{"formula": "the gas-phase reaction YF3 → YF2 + F", "xc": "a collision-limit estimate on PBE0-D3(BJ)", "remark": "not checked against measurements", "log10 of an upper bound on the high-pressure rate constant in s⁻¹ at 200 °C": -52.6, "log10 of an upper bound on the high-pressure rate constant in s⁻¹ at 300 °C": -40.5, "log10 of an upper bound on the high-pressure rate constant in s⁻¹ at 400 °C": -31.9}
{"formula": "bare Pt(111) surface relative to amorphous SiO2 with 4.1 OH nm⁻²", "case": "initial uptake of (benzene)(1,3-cyclohexadiene)ruthenium with no inhibitor, under 10 Pa of precursor", "xc": "transition-state theory on r2SCAN+rVV10 (no better than guessing on published processes)", "remark": "this method missed its lab check on sticking probabilities; first steps on ideal surfaces, not a film's selectivity; one patch of a glass that a learned potential made; the limits are for a further step that takes 1 s or no time; the slab has a lower form; this approach missed its lab check on selectivity; uptake on SiO2 may be too low", "lower bound on the uptake rate on Pt(111) relative to that on SiO2 at 150 °C, as log10": 1.6, "lower bound on the uptake rate on Pt(111) relative to that on SiO2 at 250 °C, as log10": 2.3, "lower bound on the uptake rate on Pt(111) relative to that on SiO2 at 350 °C, as log10": 2.8, "upper estimate of log10 of the uptake rate on Pt(111) relative to SiO2 at 150 °C": 4.2, "upper estimate of log10 of the uptake rate on Pt(111) relative to SiO2 at 250 °C": 7.1, "upper estimate of log10 of the uptake rate on Pt(111) relative to SiO2 at 350 °C": 9.0}
{"formula": "wurtzite AlN(0001) capacitor with short-circuited Cr(110) electrodes", "case": "8 cation planes thick, bcc Cr strained to fit the film, abrupt single-domain model, planes counted from the interface that the polarization points away from", "xc": "r2SCAN+rVV10", "remark": "not checked against measurements", "cation ⟨q_Bader⟩ in cation layer 1 [e]": 2.38, "cation ⟨q_Bader⟩ in cation layer 2 [e]": 2.40, "cation ⟨q_Bader⟩ in cation layer 3 [e]": 2.39, "cation ⟨q_Bader⟩ in cation layer 4 [e]": 2.40, "cation ⟨q_Bader⟩ in cation layer 5 [e]": 2.40, "cation ⟨q_Bader⟩ in cation layer 6 [e]": 2.40}
{"formula": "am-InGaZnO4 with a surface OH concentration of 6.9 per nm²", "case": "Si atom (in Cl5Si2; bonded to 3 Cl and Si) of reacted Si2Cl6 (split into Cl5Si2 (on O) and Cl (on Ga)), surface coverage 0.86 nm⁻²", "xc": "HSE06 ΔSCF on r2SCAN+rVV10 geometries", "remark": "its lab check passed, but had no case like this; one small patch, and a learned potential made the glass; the surface is metastable, as it has a lower form; other products may be lower", "BE(Si 2p3/2) relative to E_vac of the surface prior to adsorption (single-line experimental calibration) [eV]": 107.99}
{"formula": "tetragonal GeSi3", "sg": "P-4m2", "case": "Mn substituting for Ge, chemically ordered alloy", "xc": "r2SCAN meta-GGA", "shortest Mn–Si separation, defect charge +1 [angstrom]": 2.40, "distance of the Mn atom from the lattice site, charge +1 [angstrom]": 0.08, "shortest Mn–Si separation, defect charge 0 [angstrom]": 2.39, "distance of the Mn atom from the lattice site, charge 0 [angstrom]": 0.06, "shortest Mn–Si separation, defect charge -1 [angstrom]": 2.39, "distance of the Mn atom from the lattice site, charge -1 [angstrom]": 0.02}
{"formula": "non-crystalline In–Ga–Zn oxide with [In]:[Ga]:[Zn] = 2:1:1", "case": "Ga atom (bonded to 5 O; 3.74 Å from the defect) at an O vacancy holding one H (charge -1; as H on metal; the missing O was bonded to 2 Ga and 1 Zn; nearest metals Ga at 1.7 Å, Ga at 1.9 Å, Zn at 2.4 Å, Ga at 2.6 Å and Ga at 3.7 Å)", "xc": "LAK on r2SCAN geometries", "remark": "such values missed their lab check; a learned potential made the glass; the structure isn't a minimum in HSE06; metals trap two of the electrons, and in HSE06 such forms are almost never as stable as charge +1", "nuclear quadrupole coupling constant C_Q of ⁷¹Ga [MHz]": 6.3}
{"formula": "amorphous Ga-Zn mixed oxide with a molar Ga-to-Zn ratio of 2:1", "case": "Ga atom (bonded to 5 O at 1.83 to 2.07 Å), quenched structure 2, no defects", "xc": "HSE06 on r2SCAN geometries", "remark": "such values missed their lab check; a learned potential made the glass", "nuclear quadrupole coupling constant C_Q of ⁷¹Ga [MHz]": 9.5}
{"formula": "isolated neutral Be–Os diatomic system", "case": "classical trajectories on the repulsive branch of the lowest potential curve found, at the stated c.m. energy", "xc": "scalar-relativistic PBE0", "remark": "not checked against measurements", "cross section for momentum transfer at an energy of 100 eV [Å²]": 2.34, "cross section for momentum transfer at an energy of 300 eV [Å²]": 1.33, "cross section for momentum transfer at an energy of 1000 eV [Å²]": 0.629, "cross section for momentum transfer at an energy of 3000 eV [Å²]": 0.279}
{"formula": "NHNH* dissociation to NHN* + H* at the (321) surface of molybdenum", "xc": "r2SCAN+rVV10//rev-vdW-DF2", "remark": "not checked against measurements", "reaction energy relative to isolated adsorbed species, without coadsorbate interactions [eV]": -0.48}
{"formula": "cubic cobalt monosilicide", "sg": "P2_13", "case": "Co vacancy", "xc": "GGA-PBEsol", "remark": "the same calculation in r2SCAN missed its lab check on diffusion in compounds", "Em [eV]": 3.36, "activation enthalpy of diffusion, ΔHf + ΔHm, at stoichiometry and 300 °C [eV]": 4.71}
{"formula": "fcc Ir(110) with 8.0 nm⁻² of O, randomly deposited and then annealed", "case": "ensemble average over 2 supercells, each 125 Å² in surface area", "xc": "r2SCAN meta-GGA", "remark": "not checked against measurements", "k∥-conserving fraction of electron reflection": 0.57, "interband reflection fraction for electrons": 0.35}
{"formula": "amorphous In-Ga-Zn oxide (In:Ga:Zn = 1:1:4)", "case": "O atom (bonded to 1 Ga and 3 Zn; 2.97 Å from the defect) at an O vacancy holding one H (charge -1; as H on metal; the missing O was bonded to 2 Ga and 1 Zn; nearest metals Ga at 1.8 Å, Zn at 1.9 Å, Ga at 2.7 Å, Ga at 3.1 Å and Ga at 3.4 Å)", "xc": "LAK on r2SCAN geometries", "remark": "such values missed their lab check; a learned potential made the glass; it may ionize in a larger cell; metals trap two of the electrons, and in HSE06 such forms are almost never as stable as charge +1", "oxygen-17 quadrupolar coupling C_Q [MHz]": -2.50}
{"formula": "Mo2N(001) slab (β phase, Mo/N termination) with Mo(NH3)F adsorbed", "xc": "optB88-vdW//rev-vdW-DF2", "remark": "the same calculation in rev-vdW-DF2 missed its lab check", "E_f (vs. Mo(s), HF(g), NH3(g), H2(g)) [eV]": -1.16}
{"formula": "MoBr2(CO)⁻(g) → MoBr(CO)(g) + Br⁻(g)", "xc": "ωB97M-V//ωB97X-D3(BJ)", "remark": "not checked against measurements", "D(0 K) [eV]": 2.20}
{"formula": "HF adsorbed on hydroxylated monoclinic ZrO2(-111), with 4.5 bridging OH per nm²", "case": "coverage 0.75 per nm², intact", "xc": "RPBE-D3//r2SCAN+rVV10", "remark": "not checked against measurements; at best metastable, as a reacted form is lower in r2SCAN+rVV10", "Ead (negative values indicate attraction to the surface) [eV]": -0.69}
{"formula": "gas-phase dissociative electron attachment e⁻ + HfCl2(NEtMe) → HfCl2 + NEtMe⁻", "xc": "PBE0-D3(BJ)//ωB97X-D3(BJ)", "remark": "not checked against measurements", "0 K thermochemical limit for the reaction [eV]": 3.58}
{"formula": "insertion reaction InF3 + SiH2 → In(SiH2F)F2 in the gas phase", "xc": "collision theory for hard spheres 5 Å across", "remark": "not checked against measurements; no saddle was found, and the real rate may be far lower; may be far slower at low pressure", "base-10 logarithm of an upper limit to the limiting high-pressure rate constant k∞ in cm³ molecule⁻¹ s⁻¹ at 100 °C": -9.4, "base-10 logarithm of an upper limit to the limiting high-pressure rate constant k∞ in cm³ molecule⁻¹ s⁻¹ at 200 °C": -9.3, "base-10 logarithm of an upper limit to the limiting high-pressure rate constant k∞ in cm³ molecule⁻¹ s⁻¹ at 300 °C": -9.3, "base-10 logarithm of an upper limit to the limiting high-pressure rate constant k∞ in cm³ molecule⁻¹ s⁻¹ at 400 °C": -9.2}
{"formula": "gaseous SiMe(SiH3)", "case": "name: methyl(silyl)silicon", "xc": "ωB97X-D3(BJ)", "central Si partial charge (Hirshfeld) [e]": 0.16, "methyl ligand charge (Hirshfeld) [e]": -0.09, "Hirshfeld group charge q(silyl) [e]": -0.07}
{"formula": "reaction Ti(CH3CH(CH2)CH3)I3* + H* → TiI3* + CH3CH(CH3)CH3* on Al-terminated γ-TiAl(110)", "xc": "optB88-vdW//rev-vdW-DF2", "remark": "the same calculation in rev-vdW-DF2 missed its lab check; a lower path, on which other bonds change too, may exist", "ETS − EIS, with the reactants adsorbed separately as the initial state [eV]": 1.54}
{"formula": "isolated neutral Ga–Zr diatomic system", "case": "spin-polarized (unrestricted), lowest state found", "xc": "scalar-relativistic PBE0", "remark": "unlike r2SCAN's", "net number of unpaired electrons at 2 Å": 1}
{"formula": "gaseous Al(CF3)Cl2", "case": "name: dichloro(trifluoromethyl)aluminium", "xc": "binary-encounter-Bethe (BEB) theory on Hartree-Fock orbitals with an ωB97M-V threshold", "remark": "not checked against measurements", "electron-impact total ionization cross section (TICS) at 12 eV [Å²]": 0.0132, "electron-impact total ionization cross section (TICS) at 15 eV [Å²]": 0.610, "electron-impact total ionization cross section (TICS) at 20 eV [Å²]": 2.82, "electron-impact total ionization cross section (TICS) at 30 eV [Å²]": 6.70, "electron-impact total ionization cross section (TICS) at 50 eV [Å²]": 10.5, "electron-impact total ionization cross section (TICS) at 70 eV [Å²]": 11.7}
{"formula": "process IO(g) + e⁻ → O⁺(g) + I(g) + 2e⁻", "xc": "r2SCAN-D4//ωB97X-D3(BJ)", "remark": "not checked against measurements", "0 K thermochemical limit for the reaction [eV]": 16.18}
{"formula": "interstitial H near the Si(001)/Si4O5N2 interface", "case": "bonded to 1 N (charge +1) or 1 Si (charge -1), 0.5 Å into Si from interface 2", "xc": "HISS", "remark": "one site in one model; its depth differs with its charge; the same calculation in HSE06 missed its lab check", "effective correlation energy U for defect charge q = 0 [eV]": -0.72}
{"formula": "gas-phase reaction SbCl3(PMe3) → SbCl3 + PMe3", "xc": "a collision-limit estimate on ωB97M-V//PBE0-D3(BJ)", "remark": "not checked against measurements; at the collision or kT/h limit", "log10 of an upper bound on the high-pressure rate constant in s⁻¹ at 300 °C": 13.1, "log10 of an upper bound on the high-pressure rate constant in s⁻¹ at 400 °C": 13.1}